First-principles data

Zn migration along the Σ5 (310)[001] symmetric tilt grain boundary in fcc Cu
functional: RPBE
remark: the same calculation in r2SCAN missed its lab check
activation energy for migration of the Zn–vacancy pair on Cu sites along [001]: 0.58 eV
activation energy for migration of the Zn–vacancy pair on Cu sites along [1-30]: 0.68 eV
energy barrier for Zn interstitial or interstitialcy migration along [001]: 0.45 eV